First-principles data

GGA-PBEsol gives ZrWGe2Si2 (Amm2) an electronic DOS in a window of about ±0.2 eV centered on the Fermi energy of 0.354 states/eV per atom.
r²SCAN predicts that rhombohedral Hf₃N₅Zr₂ (R-3m) (P = 4 GPa) has an electronic DOS in a window of about ±0.2 eV centered on the Fermi energy of 0.314 states/eV per atom.
DFT-LDA predicts that a freestanding sheet of HfS₈Sn₂Ta (+0.75% equibiaxial in-plane strain) has an electronic DOS in a window of about ±0.2 eV centered on the Fermi energy of 0.143 states/eV per atom, a strain energy E_s of 1.226 meV/atom and a mean normal membrane stress (tension positive) of 0.665 N/m.
GGA-PBE gives La2Ag4TlCd (P4/mmm) (+5.4% shear strain between [001] and [110]) an electronic DOS in a window of about ±0.2 eV centered on the Fermi energy of 0.682 states/eV per atom, a strain energy E_s of 3.315 meV/atom and a shearing stress (τ) of 0.789 GPa.
GGA-PBEsol predicts that HfZrN2 (P4/mmm) (-2% biaxial strain in the (001) plane) has an electronic DOS in a window of about ±0.2 eV centered on the Fermi energy of 0.297 states/eV per atom, an average electron speed at the Fermi level of 10.28 10⁵ m/s, a strain energy E_s of 21.24 meV/atom and a half-trace of the in-plane stress tensor (compression negative) of -15.14 GPa.
LDA (VWN) gives 1T-TiSe2 (P-3m1) an electronic DOS in a window of about ±0.2 eV centered on the Fermi energy of 0.330 states/eV per atom and an average electron speed at the Fermi level of 4.248 10⁵ m/s.
optB88-vdW gives orthorhombic AgCu₂Sn (Amm2) (ε_biax = +1.5% in the (100) plane, all other strains zero) an electronic DOS in a window of about ±0.2 eV centered on the Fermi energy of 0.282 states/eV per atom, a strain energy E_s of 4.443 meV/atom and a half-trace of the in-plane stress tensor (compression negative) of 2.702 GPa.
rev-vdW-DF2 gives trigonal PtTe₂ (P-3m1) an electronic DOS in a window of about ±0.2 eV centered on the Fermi energy of 0.422 states/eV per atom.
GGA-PBEsol predicts that cubic BaBiO₃ (Pm-3m) has an electronic DOS in a window of about ±0.2 eV centered on the Fermi energy of 0.161 states/eV per atom.
DFT-LDA gives monoclinic Mo₃TaW₂ (Pm) (ε_[100] = +1.5%, uniaxial) an electronic DOS in a window of about ±0.2 eV centered on the Fermi energy of 0.456 states/eV per atom.
GGA-PBE predicts that tetragonal AgCoZn₂ (P4/mmm) ((001) plane strained biaxially by +1%) (remark: doubtful) has an electronic DOS in a window of about ±0.2 eV centered on the Fermi energy of 0.479 states/eV per atom.
GGA-PBE predicts that tetragonal La₂O₄Pt (I4/mmm) (in the La₂NiO₄ lattice) has an electronic DOS in a window of about ±0.2 eV centered on the Fermi energy of 0.146 states/eV per atom.
DFT-LDA predicts that TiTaNbC3 (I4mm) has an electronic DOS in a window of about ±0.2 eV centered on the Fermi energy of 0.323 states/eV per atom.
GGA-PBE gives hexagonal S₄VZr (P-6m2) ((0001) plane strained biaxially by +1%) an electronic DOS in a window of about ±0.2 eV centered on the Fermi energy of 0.346 states/eV per atom, a spin polarization P close to the Fermi level of -50.77 % and a largest on-site spin moment of 0.819 μB.
GGA-PBE predicts that hcp Ag (P6₃/mmc) (hexagonal close-packed starting structure) has an electronic DOS in a window of about ±0.2 eV centered on the Fermi energy of 0.283 states/eV per atom, an average electron speed at the Fermi level of 13.52 10⁵ m/s, an intraband plasma frequency ω_p (isotropic average) of 8.928 eV, an in-plane Drude plasma frequency of 8.954 eV, a c-axis Drude plasma frequency of 8.877 eV and a direction-averaged ρλ of 8.625 10⁻¹⁶ Ω m². Experimentally, Ag (Fm-3m) has a plasma energy of 9.1 eV (300 K, infrared Drude fit) and a plasma energy of 9.17 eV (Drude fit to measured dielectric function).
revPBE predicts that tetragonal Co₆FePt (P4/mmm) ((110) plane strained biaxially by -1.5%) has an electronic DOS in a window of about ±0.2 eV centered on the Fermi energy of 1.153 states/eV per atom, a spin polarization P close to the Fermi level of -61.94 % and a largest on-site spin moment of 2.486 μB.